Within rev-vdW-DF2, the dissociation of adsorbed CH<sub>2</sub>C(CH<sub>2</sub>)NH into adsorbed CH<sub>2</sub>C(CH<sub>2</sub>)N and H on Cu(111) (remark: this method missed its lab check) is found to have a barrier height from the adsorbed reactant to the transition state of 1.65 eV.

Within rev-vdW-DF2, SiHF<sub>3</sub>* dissociation to SiF<sub>3</sub>* and H* on Mo/Si-terminated t-MoSi<sub>2</sub>(110) (remark: this method missed its lab check; it probably has a faster way to split; DFT didn't follow the whole path; an earlier saddle may be higher) is found to have a barrier height from the adsorbed reactant to the transition state of 0.95 eV and a saddle-point energy with respect to the gaseous reactant of -0.15 eV.

SiH<sub>3</sub>SiH<sub>2</sub>SiH<sub>2</sub>(ads) → SiH<sub>3</sub>SiH<sub>2</sub>(ads) + SiH<sub>2</sub>(ads) on NiSi<sub>2</sub>(111) with Si termination was studied in optB88-vdW//rev-vdW-DF2 (remark: the same calculation in rev-vdW-DF2 missed its lab check), where its barrier height from the adsorbed reactant to the transition state equals 0.81 eV.

AlBrI* → AlI* + Br* on the Al-terminated Al<sub>3</sub>Ta(110) surface was studied in rev-vdW-DF2 (remark: this method missed its lab check), where its barrier height from the adsorbed reactant to the transition state equals 0.42 eV.

Mo(c-CCHCHCHCH)* → Mo* + c-CCHCHCHCH* on Mo(110) was studied in RPBE//rev-vdW-DF2 (remark: the saddle has no imaginary mode on a rigid slab), where its barrier height from the adsorbed reactant to the transition state equals 0.09 eV.

Within optB88-vdW//rev-vdW-DF2, the reaction Al(CH3CH(CH2)CH3)2Cl* → Al(CH3CH(CH2)CH3)Cl* + CH3CH(CH2)CH3* on Al-terminated θ-CuAl2(001) (remark: the same calculation in rev-vdW-DF2 missed its lab check) is found to have a barrier height from the adsorbed reactant to the transition state of 0.58 eV and a saddle-point energy with respect to the gaseous reactant of -1.17 eV.

the reaction SiF* → F* + Si* on Ni/Si-terminated NiSi(010) (axes b < a < c) was studied in r²SCAN+rVV10//rev-vdW-DF2 (remark: the same calculation in rev-vdW-DF2 missed its lab check), where its barrier height from the adsorbed reactant to the transition state equals 0.84 eV.

Within rev-vdW-DF2, splitting of chemisorbed AlHCl2 into adsorbed AlCl2 and a hydrogen adatom on Al-terminated RuAl(100) (remark: this method missed its lab check) is found to have a barrier height from the adsorbed reactant to the transition state of 1.15 eV and a saddle-point energy with respect to the gaseous reactant of -1.37 eV.